r²SCAN run on corundum (alumina), hydrogen interstitial defect (H(i)), charge -1, S6 symmetry, local vibrational mode: the 2nd highest of 2, a bend or wag of H across its bonds to Al and Al, 2-fold degenerate finished: harmonic wavenumber = 1397 cm-1, harmonic wavenumber (from the fewer displacements used to compare functionals) = 1400 cm-1, harmonic wavenumber (D in place of the defect's H) = 1021 cm-1
HSE06 on r²SCAN geometries run on amorphous In-Ga mixed oxide with a molar In-to-Ga ratio of 1:2, O atom (bonded to 3 Ga; 1.79 Å from the defect) at an O vacancy holding two H (charge +2; as one H on metal and a hydroxyl; the missing O was bonded to 1 In and 2 Ga; nearest metals Ga at 1.8 Å, In at 2.1 Å, Ga at 2.2 Å, In at 3.3 Å and Ga at 3.6 Å) (remark: such values missed their lab check; a learned potential made the glass; the structure isn't a minimum in HSE06) finished: quadrupole coupling C_Q of ¹⁷O = -4.47 MHz
r²SCAN run on interstitial H in amorphous Ga-Zn oxide (Ga:Zn = 2:1), mean over sites (remark: a learned potential made the glass; not checked against measurements; leaves out levels buried in the valence band, so may be too shallow; some of its traps are shallow in r2SCAN, and may ionise in a larger cell) finished: filled Kohn-Sham defect level relative to the conduction band minimum (charge -1, as a hydroxyl beside two trapped electrons) = -0.96 eV
r²SCAN+rVV10 run on amorphous HfO2, one H2 molecule, at one cell's bottleneck, in a ring of 4 Hf and 4 O atoms, centred 1.28 Å from the nearest atom of the undisturbed glass, closest contact H to O 1.48 Å, at the transition state (remark: a learned potential made the glass; bonds of the glass change; for the intact gas, which may also react with the glass) finished: harmonic wavenumber of the guest with the glass held still (highest mode) = 3740 cm-1, harmonic wavenumber of the guest with the glass held still (2nd highest mode) = 1370 cm-1, harmonic wavenumber of the guest with the glass held still (3rd highest mode) = 1190 cm-1, harmonic wavenumber of the guest with the glass held still (4th highest mode) = 960 cm-1, harmonic wavenumber of the guest with the glass held still (5th highest mode) = 730 cm-1
PBE0-D3(BJ)/SMD//B3LYP-D4 with no outer waters and a literature proton hydration energy run on aqueous acid–base equilibrium C3H5N2⁺ ⇌ H⁺ + C3H4N2, ligand, in any protonation state: pyrazole (remark: the same calculation in ωB97M-V/SMD missed its lab check; the method's mean absolute error on like measurements is 3.8 log units) finished: pKa at 25 °C = 1.5
PBEsol run on tungsten (W) (space group No. 229), substitutional Zr on the W site at the 1/2⟨111⟩ screw dislocation, Burgers vector 1/2⟨111⟩, line along ⟨111⟩, one defect per 8.2 Å of line finished: distance from Zr to its nearest atom (in the bulk) = 2.77 Å, Löwdin charge of Zr (in the bulk) = -0.08 e
scalar-relativistic LDA run on isolated neutral Cr–Ir atom pair, lowest electronic state found, classical scattering by the repulsive part of the potential, by centre-of-mass energy (remark: not checked against measurements) finished: momentum-transfer cross section (at 100 eV) = 3.93 Å², momentum-transfer cross section (at 300 eV) = 2.64 Å², momentum-transfer cross section (at 1000 eV) = 1.54 Å², momentum-transfer cross section (at 3000 eV) = 0.850 Å²
LAK on r²SCAN geometries run on a-InGaZnO4 (cooling rate 270 K/ps), O atom (bonded to 2 In and 2 Zn; 3.16 Å from the defect) at an O vacancy holding one H (charge +1; as H on metal; the missing O was bonded to 1 In, 1 Ga and 1 Zn; nearest metals Ga at 2.0 Å, In at 2.1 Å, Zn at 2.7 Å, In at 3.1 Å and Ga at 3.4 Å) (remark: such values missed their lab check; a learned potential made the glass; the sign means little, as η is near 1) finished: quadrupole coupling C_Q of ¹⁷O = 2.04 MHz
HSE06 ΔSCF on r²SCAN geometries run on amorphous phase of In-Ga-Zn-O with 1:1:4 cation stoichiometry, Zn atom (neighbours O at 1.97, 1.97, 2.03 and 2.06 Å; nearest metal In at 3.07 Å), defect-free, quenched sample 2 (remark: not checked against measurements; a learned potential made the glass) finished: core-level Zn 2p binding-energy shift (relative to its element's mean in the defect-free film) = 0.20 eV
r²SCAN run on Ru substitution for Al at the (101)[010] symmetric tilt GB in CuAl2 (θ phase), substituting for Al 3.5 Å from the boundary plane, one solute atom per 0.92 nm² (remark: not checked against measurements; a lower structure of the clean boundary exists) finished: segregation energy from a substitutional site in bulk CuAl2 (negative if bound) = -0.13 eV
HSE06-D3(BJ)//r²SCAN+rVV10 with a CCSD(T) cluster correction run on amorphous SiO2 with 4.1 F per nm², etch step (*O)SiF3 + ClF3(g) → *OClF2 + SiF4(g) (ClF3 breaking the last Si-O back bond; once the site has reacted with 1 HF), at the Si that starts bonded to F at 1.56, F at 1.57, F at 1.57 and O at 1.61 Å, whose 1.61 Å bond breaks, 1.45 nm² cell (remark: r2SCAN+rVV10 missed its lab check on barriers; a lower path may exist; one patch of a glass that a learned potential made; one site of one small amorphous model; other bonds change too; the surface is metastable, as it has a lower form) finished: reverse barrier (from the adsorbed products) = 0.80 eV
RPBE//rev-vdW-DF2 run on the reaction SiH2(CH3)2* → SiH2CH3* + CH3* on Cu(111) (remark: only an estimate, as no saddle converged; the reactant is unbound in this method, so this means little) finished: activation barrier from the adsorbed reactant = 1.14 eV
ωB97M-V//ωB97X-D3(BJ) run on gaseous GaMe(NiPr2)⁺, cation of: (diisopropylamido)(methyl)gallium finished: ground-state spin multiplicity = 1
HSE06 run on interstitial oxygen in amorphous indium zinc oxide (In:Zn = 2:1), at a site where it rests at charge 0 as a peroxide ion, with O bonded to In at 2.22 Å, In at 2.25 Å, and O bonded to In at 2.22 Å, In at 2.31 Å, Zn at 2.40 Å, Fermi level at the conduction band minimum, against ½O2 (remark: a learned potential made the glass; not checked against measurements, and a related check on crystals missed; one site in one model) finished: formation energy (charge 0) = 0.74 eV, formation energy (charge -2) = -0.41 eV
PBEsol (partly with r²SCAN force constants) + T-matrix and Boltzmann transport run on 4H-silicon carbide (space group No. 186), silicon-site tungsten (WSi), 4H polytype, quasi-cubic (k) Si site, neutral, 2 unpaired electrons, averaged over directions (remark: the same calculation in r2SCAN missed its lab check; leaves out scattering by the defect's spin or reorientation; from a small supercell, whose images affect the defect strongly) finished: lattice thermal conductivity at 300 K (1e17 defects/cm³) = 418 W/(m K), lattice thermal conductivity at 300 K (1e18 defects/cm³) = 381 W/(m K), lattice thermal conductivity at 300 K (1e19 defects/cm³) = 281 W/(m K), lattice thermal conductivity at 300 K (1e20 defects/cm³) = 125 W/(m K)
scalar-relativistic r²SCAN run on isolated neutral Ni–Nb atom pair, lowest electronic state found, relative to the separate atoms (remark: not checked against measurements) finished: interaction energy (1.2 Å apart) = 36.80 eV, interaction energy (1.3 Å apart) = 21.05 eV, interaction energy (1.4 Å apart) = 11.49 eV, interaction energy (1.5 Å apart) = 5.736 eV, interaction energy (1.6 Å apart) = 2.218 eV, interaction energy (1.8 Å apart) = -1.175 eV
rev-vdW-DF2 run on bare Ru(0001), ordered monolayer of the thiol C10H5F17S (R-SH → RS* + ½ H2, R = 1H,1H,2H,2H-perfluorodecyl), 3.17 molecules per nm², 2 per cell (remark: this kind of calculation missed its lab check) finished: monolayer thickness (from the uncoated surface's top atom to the molecules', not counting H) = 13.0 Å
harmonic transition-state theory on r²SCAN+rVV10//rev-vdW-DF2 run on the reaction CH2C(CH)N* → CH2C(C)N* + H* on Si-terminated hexagonal MoSi2(10-11) (remark: the same calculation in rev-vdW-DF2 missed its lab check on barriers; the surface itself rearranges; the barrier may be far too high, as the path may not begin at the reactant's lowest pose) finished: log10 of the forward rate constant in s⁻¹ (200 °C) = 5.3, log10 of the forward rate constant in s⁻¹ (300 °C) = 6.7, log10 of the forward rate constant in s⁻¹ (400 °C) = 7.7, log10 of the backward rate constant in s⁻¹ (300 °C, per site at unit coverages) = 7.9
LAK on r²SCAN geometries run on amorphous phase of In-Ga-Zn-O with 4:2:3 cation stoichiometry, O atom (bonded to 1 In, 1 Ga and 2 Zn; 3.92 Å from the defect) at interstitial H (charge -1; as H on metal; nearest metals In at 1.9 Å, Ga at 2.0 Å, Ga at 2.1 Å, Ga at 2.8 Å and Zn at 3.4 Å) (remark: such values missed their lab check; a learned potential made the glass; usually not the lowest form at this charge) finished: quadrupole coupling C_Q of ¹⁷O = -2.03 MHz
ωB97M(2)//PBE0-D3(BJ) run on gas-phase reaction Hf(NMe2)3(StBu) → Hf(NMe2)3(SH) + Me2C=CH2 (remark: not checked against measurements) finished: activation enthalpy at 298 K (one step) = 228.8 kJ/mol
ωB97M-V//r²SCAN+rVV10 run on amorphous Si3N4 with 4.3 NH2 and 4.3 NH per nm², reaction Mo(CO)6 → MoC6O6(NH2)* (in which the surface's Si-N bond parts, with what it took from the surface in brackets) at a full inhibitor layer of 2,2,6,6-tetramethyl-3,5-heptanedione (enol) (bound by Hthd + NH2* → C11H19O2* + NH3; 1.7 per nm²), less one molecule per cell,, 1.16 nm² cell (remark: not checked against measurements; its edge-sharing tetrahedra may be unusually reactive; one patch of a glass that a learned potential made; the reference layer relaxed to a lower form; the slab has a lower form) finished: transition-state energy (relative to the separated reactants) = 1.10 eV, activation barrier (from the adsorbed state) = 1.84 eV, shift of the transition-state energy by the inhibitor (inhibited less uninhibited surface, each at its best site) = -0.07 eV, reaction energy (from the separated reactants to the adsorbed products) = -0.38 eV
r²SCAN run on Ir (space group Fm-3m), interstitial F (remark: not checked against measurements; may not be converged with the cell's size) finished: formation energy relative to that of F's most stable site = 2.40 eV
ωB97X-D3(BJ) run on transition state of the gas-phase oxidative addition Rh(acac) + N2H4 → Rh(acac)(NH2)2, triplet path; acac: acetylacetonate finished: magnitude of the imaginary frequency = 979 cm-1, total Hirshfeld charge on the first reactant's atoms = -0.10 e, net spin population on the first reactant's atoms = 1.47
r²SCAN run on diamond cubic Si (space group Fd-3m), Ge on Si's site next to interstitial N, charge 0, Cs symmetry, atom: the defect's N, with 3 Si as neighbours (remark: further local modes may be missing) finished: on-site force constant (stiffest axis, with all other atoms held) = 32.1 eV/Å², on-site force constant (middle axis, with all other atoms held) = 23.8 eV/Å², on-site force constant (softest axis, with all other atoms held) = 3.73 eV/Å²
r²SCAN+rVV10 run on CoCp(CO)2 adsorbed on bare anatase TiO2(101), coverage 0.86 per nm², intact (remark: not checked against measurements) finished: adsorption energy (negative if bound) = -1.00 eV
HSE06 on r²SCAN geometries run on amorphous phase of In-Ga-Zn-O with 1:3:6 cation stoichiometry, Zn atom (bonded to 4 O; 2.85 Å from the defect) at interstitial H (charge +1; as a hydroxyl; nearest metals Ga at 2.4 Å, In at 2.6 Å, In at 2.6 Å, Zn at 2.7 Å and Zn at 2.9 Å) (remark: such values missed their lab check; a learned potential made the glass) finished: quadrupole coupling C_Q of ⁶⁷Zn = -21.9 MHz
RPBE//r²SCAN+rVV10 run on MgCl2 (10-14) surface, reaction Mg(NMe2)2* → Mg vacancy + Mg(NMe2)2(g) at a top Mg atom (originally bonded to 5 Cl), 1.56 nm² cell (remark: not checked against measurements) finished: desorption energy of the etch product = 2.25 eV
LAK on r²SCAN geometries run on amorphous phase of In-Ga-Zn-O with 1:3:2 cation stoichiometry, Ga atom (bonded to 4 O; 2.37 Å from the defect) at an O vacancy holding two H (charge +2; as one H on metal and a hydroxyl; the missing O was bonded to 2 In and 1 Ga; nearest metals Ga at 1.9 Å, In at 2.1 Å, In at 2.2 Å, Ga at 3.2 Å and Ga at 3.2 Å) (remark: such values missed their lab check; a learned potential made the glass) finished: quadrupole coupling C_Q of ⁷¹Ga = -19.4 MHz
rev-vdW-DF2 run on RhF adsorbed on the Rh (111) facet (remark: this method missed its lab check) finished: formation energy (against Rh(s), HF(g) and H2(g)) = 1.03 eV
HSE06 ΔSCF on r²SCAN geometries run on amorphous In-Ga-Zn oxide (In:Ga:Zn = 2:1:1), O atom (of a hydroxyl; neighbours In at 2.17 Å (which has 5 O), In at 2.29 Å (6 O), In at 2.37 Å (6 O); H at 0.986 Å; 0.99 Å from the defect) at interstitial H (charge +1; as a hydroxyl; nearest metals In at 2.5 Å, Ga at 2.7 Å, In at 2.7 Å, In at 2.8 Å and In at 3.1 Å) (remark: a learned potential made the glass; without the cell's charged background, about 0.2 eV higher per unit of positive charge) finished: core-level O 1s binding-energy shift (relative to its element's mean in the defect-free film) = 1.74 eV
HSE06 + Boltzmann transport with a constant mean free path run on B2 RhBe, r2SCAN structure (remark: the same calculation in r2SCAN missed its lab check) finished: apparent carrier density from the size of the mean Hall coefficient at 295 K = 5.07 ×10²² cm⁻³, Hall mobility at 295 K per nm of mean free path = 1.98 cm²/(V s)
PBEsol run on (0001) surface of GaN with three quarters of the outermost gallium atoms bonded to NH2 and the remainder to NH3, band of the rock of NH2 bonded to Ga (mixed with the rock of NH3 bonded to Ga; wag of NH2 bonded to Ga; the highest in wavenumber of 3 such; one mode per cell), 1.0 nm² cell (remark: the slab has an unscreened polarization field) finished: harmonic wavenumber = 925 cm-1